* amorphous oxide of In and Ga in the atomic ratio 2:1, O atom (neighbours Ga at 1.85 Å (which has 4 O), In at 2.14 Å (5 O), In at 2.32 Å (6 O), In at 2.33 Å (6 O)), pristine structure from quench run 6: r²SCAN (remark: not checked against measurements; a learned potential made the glass) initial-state O 1s binding energy relative to the average for oxygen in the defect-free film 0.14 eV
* amorphous oxide of Ga and Zn in the atomic ratio 5:1, O atom (bonded to 3 Ga; 3.27 Å from the defect) at an O vacancy holding one H (charge -1; as H on metal; the missing O was bonded to 2 Ga and 1 Zn; nearest metals Ga at 1.6 Å, Ga at 1.6 Å, Zn at 2.3 Å, Ga at 2.9 Å and Ga at 3.1 Å): r²SCAN (remark: not checked against measurements; a learned potential made the glass; metals trap two of the electrons; without the cell's charged background, about 0.2 eV higher per unit of positive charge; with the core hole its sign may differ) initial-state O 1s binding energy relative to the average for oxygen in the defect-free film -0.24 eV, initial-state oxygen 1s core-electron binding energy minus that of the same atom without the defect -0.26 eV
* amorphous indium gallium zinc oxide with an atomic ratio of In:Ga:Zn = 1:3:6, O atom (bonded to 2 Ga and 1 Zn; 3.44 Å from the defect) at an O vacancy holding one H (charge -1; as H on metal; the missing O was bonded to 1 Ga and 3 Zn; nearest metals Ga at 1.8 Å, Zn at 2.0 Å, Zn at 2.0 Å, Zn at 2.6 Å and In at 3.3 Å): r²SCAN (remark: not checked against measurements; a learned potential made the glass; it may ionize in a larger cell; metals trap two of the electrons, and in HSE06 such forms are almost never as stable as charge +1; without the cell's charged background, about 0.2 eV higher per unit of positive charge; with the core hole its sign may differ) initial-state O 1s binding energy relative to the average for oxygen in the defect-free film 0.29 eV, initial-state oxygen 1s core-electron binding energy minus that of the same atom without the defect -0.18 eV
* amorphous oxide of In and Ga in the atomic ratio 1:5, O atom (bonded to 1 In and 2 Ga; 3.56 Å from the defect) (the higher in shift of 2 such) at an O vacancy holding one H (charge +1; as H on metal; the missing O was bonded to 3 Ga; nearest metals Ga at 1.8 Å, Ga at 1.9 Å, Ga at 2.2 Å, Ga at 3.6 Å and Ga at 3.8 Å): r²SCAN (remark: not checked against measurements; a learned potential made the glass; without the cell's charged background, about 0.2 eV higher per unit of positive charge; with the core hole its sign may differ) initial-state O 1s binding energy relative to the average for oxygen in the defect-free film 0.45 eV, initial-state oxygen 1s core-electron binding energy minus that of the same atom without the defect 0.49 eV
* amorphous indium gallium zinc oxide with an atomic ratio of In:Ga:Zn = 1:4:1, O atom (bonded to 2 Ga and 1 Zn; 3.99 Å from the defect) at an O vacancy holding one H (charge +1; as H on metal; the missing O was bonded to 3 Ga; nearest metals Ga at 1.8 Å, Ga at 2.0 Å, Ga at 2.5 Å, Ga at 3.4 Å and In at 3.6 Å): r²SCAN (remark: not checked against measurements; a learned potential made the glass; without the cell's charged background, about 0.2 eV higher per unit of positive charge; with the core hole its sign may differ) initial-state O 1s binding energy relative to the average for oxygen in the defect-free film 0.14 eV, initial-state oxygen 1s core-electron binding energy minus that of the same atom without the defect 0.10 eV
* amorphous indium gallium zinc oxide with an atomic ratio of In:Ga:Zn = 2:1:1, O atom (bonded to 1 Ga and 2 Zn; 3.71 Å from the defect) at an O vacancy (charge +2; the missing O was bonded to 3 In and 1 Ga; nearest metals In at 2.2 Å, In at 2.3 Å, Ga at 2.4 Å, In at 2.5 Å and In at 3.3 Å): r²SCAN (remark: not checked against measurements; a learned potential made the glass; without the cell's charged background, about 0.2 eV higher per unit of positive charge; with the core hole its sign may differ) initial-state O 1s binding energy relative to the average for oxygen in the defect-free film -0.60 eV, initial-state oxygen 1s core-electron binding energy minus that of the same atom without the defect 0.30 eV
* amorphous indium gallium zinc oxide with an atomic ratio of In:Ga:Zn = 2:3:1, O atom (bonded to 1 In, 1 Ga and 1 Zn; 3.51 Å from the defect) at interstitial H (charge +1; as a hydroxyl; nearest metals Ga at 2.4 Å, Ga at 2.6 Å, In at 2.7 Å, Ga at 2.8 Å and Ga at 3.0 Å): r²SCAN (remark: not checked against measurements; a learned potential made the glass; without the cell's charged background, about 0.2 eV higher per unit of positive charge; with the core hole its sign may differ) initial-state O 1s binding energy relative to the average for oxygen in the defect-free film 0.08 eV, initial-state oxygen 1s core-electron binding energy minus that of the same atom without the defect -0.09 eV
* amorphous In-Ga-Zn oxide (In:Ga:Zn = 3:1:2), O atom (bonded to 1 In, 1 Ga and 2 Zn; 3.97 Å from the defect) at an O vacancy with one H 3.6 Å away (charge -1; as H on metal; the missing O was bonded to 3 In and 1 Ga; the metals nearest to the vacant site are Zn at 1.5 Å, Ga at 1.6 Å, In at 2.5 Å, Zn at 2.8 Å and Zn at 3.5 Å): r²SCAN (remark: not checked against measurements; a learned potential made the glass; it may ionize in a larger cell; metals trap two of the electrons, and in HSE06 such forms are almost never as stable as charge +1; without the cell's charged background, about 0.2 eV higher per unit of positive charge; with the core hole its sign may differ) initial-state O 1s binding energy relative to the average for oxygen in the defect-free film -0.30 eV, initial-state oxygen 1s core-electron binding energy minus that of the same atom without the defect -0.10 eV
* amorphous In-Ga-Zn oxide (In:Ga:Zn = 3:2:1), O atom (bonded to 1 In and 2 Ga; 2.65 Å from the defect) at interstitial H (charge +1; as a hydroxyl; nearest metals Ga at 2.2 Å, Ga at 2.4 Å, Zn at 2.5 Å, In at 3.0 Å and In at 3.0 Å): r²SCAN (remark: not checked against measurements; a learned potential made the glass; without the cell's charged background, about 0.2 eV higher per unit of positive charge; with the core hole its sign may differ) initial-state O 1s binding energy relative to the average for oxygen in the defect-free film 0.42 eV, initial-state oxygen 1s core-electron binding energy minus that of the same atom without the defect 0.33 eV
* amorphous In-Zn oxide (In:Zn = 5:1), O atom (bonded to 4 In; 3.99 Å from the defect) at an O vacancy (charge +2; the missing O was bonded to 4 In; nearest metals In at 2.4 Å, In at 2.4 Å, In at 2.5 Å, In at 2.6 Å and Zn at 3.7 Å): r²SCAN (remark: not checked against measurements; a learned potential made the glass; without the cell's charged background, about 0.2 eV higher per unit of positive charge; with the core hole its sign may differ) initial-state O 1s binding energy relative to the average for oxygen in the defect-free film -0.10 eV, initial-state oxygen 1s core-electron binding energy minus that of the same atom without the defect 0.24 eV
* amorphous oxide of Ga and Zn in the atomic ratio 1:5, O atom (bonded to 4 Zn; to 5 Zn without the defect; 3.94 Å from the defect) at interstitial H (charge -1; as a hydroxyl; nearest metals Zn at 2.4 Å, Zn at 2.5 Å, Zn at 2.5 Å, Zn at 2.8 Å and Zn at 3.1 Å): r²SCAN (remark: not checked against measurements; a learned potential made the glass; it may ionize in a larger cell; metals trap two of the electrons, and in HSE06 such forms are almost never as stable as charge +1; without the cell's charged background, about 0.2 eV higher per unit of positive charge; with the core hole its sign may differ) initial-state O 1s binding energy relative to the average for oxygen in the defect-free film -0.10 eV, initial-state oxygen 1s core-electron binding energy minus that of the same atom without the defect -0.12 eV
* amorphous oxide of In and Zn in the atomic ratio 1:5, O atom (bonded to 4 Zn; 3.17 Å from the defect) at an O vacancy (charge 0; the missing O was bonded to 4 Zn; nearest metals Zn at 1.7 Å, Zn at 1.7 Å, Zn at 1.8 Å, Zn at 2.4 Å and Zn at 3.2 Å): r²SCAN (remark: not checked against measurements; a learned potential made the glass; with the core hole its sign may differ) initial-state O 1s binding energy relative to the average for oxygen in the defect-free film 0.15 eV, initial-state oxygen 1s core-electron binding energy minus that of the same atom without the defect -0.01 eV
* amorphous In-Ga oxide (In:Ga = 3:1), O atom (bonded to 2 In and 1 Ga; 2.86 Å from the defect) at an O vacancy (charge +2; the missing O was bonded to 3 In; nearest metals In at 2.5 Å, In at 2.6 Å, In at 2.9 Å, Ga at 3.1 Å and In at 3.2 Å): r²SCAN (remark: not checked against measurements; a learned potential made the glass; includes a lasting rearrangement of the glass; without the cell's charged background, about 0.2 eV higher per unit of positive charge; with the core hole its sign may differ) initial-state O 1s binding energy relative to the average for oxygen in the defect-free film -0.15 eV, initial-state oxygen 1s core-electron binding energy minus that of the same atom without the defect 0.20 eV
* amorphous Ga-Zn oxide (Ga:Zn = 2:1), O atom (bonded to 2 Ga and 2 Zn; 2.47 Å from the defect) (the lower in shift of 2 such) at an O vacancy with one H 2.5 Å away (charge -1; as H on metal; the missing O was bonded to 2 Ga and 2 Zn; the metals nearest to the vacant site are Zn at 1.6 Å, Ga at 2.1 Å, Ga at 2.2 Å, Zn at 2.4 Å and Ga at 3.6 Å): r²SCAN (remark: not checked against measurements; a learned potential made the glass; metals trap two of the electrons; without the cell's charged background, about 0.2 eV higher per unit of positive charge; with the core hole its sign may differ) initial-state O 1s binding energy relative to the average for oxygen in the defect-free film -0.29 eV, initial-state oxygen 1s core-electron binding energy minus that of the same atom without the defect -0.25 eV
* amorphous InGaZnO4, O atom (bonded to 1 Ga and 3 Zn; 2.88 Å from the defect) at interstitial H (charge +1; as a hydroxyl; nearest metals Zn at 2.6 Å, In at 2.6 Å, Ga at 2.6 Å, In at 2.7 Å and Zn at 2.8 Å): r²SCAN (remark: not checked against measurements; a learned potential made the glass; includes a lasting rearrangement of the glass; without the cell's charged background, about 0.2 eV higher per unit of positive charge; with the core hole its sign may differ) initial-state O 1s binding energy relative to the average for oxygen in the defect-free film -0.10 eV, initial-state oxygen 1s core-electron binding energy minus that of the same atom without the defect -0.57 eV
* amorphous indium gallium zinc oxide with an atomic ratio of In:Ga:Zn = 4:1:1, O atom (bonded to 2 In and 1 Ga; 3.02 Å from the defect) at interstitial H (charge -1; as H on metal; nearest metals Zn at 1.7 Å, In at 1.9 Å, In at 3.1 Å, Zn at 3.2 Å and In at 3.2 Å): r²SCAN (remark: not checked against measurements; a learned potential made the glass; usually not the lowest form at this charge; without the cell's charged background, about 0.2 eV higher per unit of positive charge; with the core hole its sign may differ) initial-state O 1s binding energy relative to the average for oxygen in the defect-free film 0.12 eV, initial-state oxygen 1s core-electron binding energy minus that of the same atom without the defect 0.20 eV
* amorphous indium gallium zinc oxide with an atomic ratio of In:Ga:Zn = 3:1:1, O atom (bonded to 3 In; 2.66 Å from the defect) at interstitial H (charge -1; as H on metal; nearest metals In at 1.9 Å, In at 2.2 Å, Ga at 2.8 Å, Zn at 2.9 Å and In at 2.9 Å): r²SCAN (remark: not checked against measurements; a learned potential made the glass; usually not the lowest form at this charge; without the cell's charged background, about 0.2 eV higher per unit of positive charge; with the core hole its sign may differ) initial-state O 1s binding energy relative to the average for oxygen in the defect-free film -0.16 eV, initial-state oxygen 1s core-electron binding energy minus that of the same atom without the defect -0.15 eV
* amorphous In-Ga-Zn oxide (In:Ga:Zn = 1:3:2), O atom (bonded to 1 In and 3 Ga; 3.11 Å from the defect) at interstitial H (charge -1; as H on metal; nearest metals Ga at 1.6 Å, Zn at 1.8 Å, Ga at 3.1 Å, In at 3.2 Å and Ga at 3.3 Å): r²SCAN (remark: not checked against measurements; a learned potential made the glass; usually not the lowest form at this charge; without the cell's charged background, about 0.2 eV higher per unit of positive charge; with the core hole its sign may differ) initial-state O 1s binding energy relative to the average for oxygen in the defect-free film 0.20 eV, initial-state oxygen 1s core-electron binding energy minus that of the same atom without the defect 0.16 eV
* amorphous oxide of Ga and Zn in the atomic ratio 1:1, O atom (bonded to 2 Ga and 2 Zn; 2.60 Å from the defect) at an O vacancy with one H 2.2 Å away (charge -1; as H on metal; the missing O was bonded to 1 Ga and 3 Zn; the metals nearest to the vacant site are Zn at 1.5 Å, Zn at 1.9 Å, Zn at 2.1 Å, Ga at 2.3 Å and Ga at 3.4 Å): r²SCAN (remark: not checked against measurements; a learned potential made the glass; the structure isn't a minimum in HSE06; metals trap two of the electrons; without the cell's charged background, about 0.2 eV higher per unit of positive charge; with the core hole its sign may differ) initial-state O 1s binding energy relative to the average for oxygen in the defect-free film 0.24 eV, initial-state oxygen 1s core-electron binding energy minus that of the same atom without the defect 0.60 eV
* amorphous indium gallium zinc oxide with an atomic ratio of In:Ga:Zn = 1:2:1, O atom (bonded to 2 In and 2 Zn; 3.98 Å from the defect) at interstitial H (charge -1; as a hydroxyl; nearest metals Zn at 2.2 Å, Ga at 2.2 Å, In at 2.7 Å, Zn at 2.8 Å and Ga at 3.1 Å): r²SCAN (remark: not checked against measurements; a learned potential made the glass; metals trap two of the electrons, and in HSE06 such forms are almost never as stable as charge +1; without the cell's charged background, about 0.2 eV higher per unit of positive charge; with the core hole its sign may differ) initial-state O 1s binding energy relative to the average for oxygen in the defect-free film 0.16 eV, initial-state oxygen 1s core-electron binding energy minus that of the same atom without the defect 0.25 eV
* amorphous oxide of In and Zn in the atomic ratio 2:1, O atom (bonded to 3 In and 1 Zn; 2.71 Å from the defect) at an O vacancy (charge +2; the missing O was bonded to 2 In and 2 Zn; nearest metals Zn at 2.1 Å, In at 2.4 Å, Zn at 2.5 Å, In at 2.7 Å and In at 3.2 Å): r²SCAN (remark: not checked against measurements; a learned potential made the glass; without the cell's charged background, about 0.2 eV higher per unit of positive charge; with the core hole its sign may differ) initial-state O 1s binding energy relative to the average for oxygen in the defect-free film 0.60 eV, initial-state oxygen 1s core-electron binding energy minus that of the same atom without the defect 0.62 eV
* amorphous indium gallium zinc oxide with an atomic ratio of In:Ga:Zn = 1:1:2, O atom (bonded to 1 Ga and 2 Zn; 2.91 Å from the defect) at an O vacancy holding one H (charge +1; as H on metal; the missing O was bonded to 2 Ga and 1 Zn; nearest metals Ga at 1.8 Å, Zn at 2.2 Å, Ga at 2.9 Å, Zn at 3.1 Å and Zn at 3.2 Å): r²SCAN (remark: not checked against measurements; a learned potential made the glass; includes a lasting rearrangement of the glass; without the cell's charged background, about 0.2 eV higher per unit of positive charge; with the core hole its sign may differ) initial-state O 1s binding energy relative to the average for oxygen in the defect-free film 0.05 eV, initial-state oxygen 1s core-electron binding energy minus that of the same atom without the defect 0.20 eV
* amorphous oxide of Ga and Zn in the atomic ratio 1:2, O atom (bonded to 4 Zn; 3.51 Å from the defect) at an O vacancy (charge +2; the missing O was bonded to 2 Ga and 1 Zn; nearest metals Zn at 2.8 Å, Ga at 2.9 Å, Ga at 3.0 Å, Zn at 3.0 Å and Ga at 3.3 Å): r²SCAN (remark: not checked against measurements; a learned potential made the glass; includes a lasting rearrangement of the glass; without the cell's charged background, about 0.2 eV higher per unit of positive charge; with the core hole its sign may differ) initial-state O 1s binding energy relative to the average for oxygen in the defect-free film 0.32 eV, initial-state oxygen 1s core-electron binding energy minus that of the same atom without the defect 0.31 eV
* amorphous oxide of In and Zn in the atomic ratio 1:2, O atom (bonded to 3 In and 1 Zn; 3.96 Å from the defect) at an O vacancy holding one H (charge -1; as H on metal; the missing O was bonded to 4 Zn; nearest metals Zn at 1.8 Å, Zn at 1.8 Å, Zn at 2.0 Å, Zn at 2.1 Å and Zn at 2.9 Å): r²SCAN (remark: not checked against measurements; a learned potential made the glass; it may ionize in a larger cell; metals trap two of the electrons, and in HSE06 such forms are almost never as stable as charge +1; without the cell's charged background, about 0.2 eV higher per unit of positive charge; with the core hole its sign may differ) initial-state O 1s binding energy relative to the average for oxygen in the defect-free film -0.17 eV, initial-state oxygen 1s core-electron binding energy minus that of the same atom without the defect -0.10 eV